Within HSE06, ordered AgAl0.75In0.25Se2 (C2) is found to have an energy of mixing from AgInSe2 and AgAlSe2 in the I-42d structure of 3.799 meV/atom.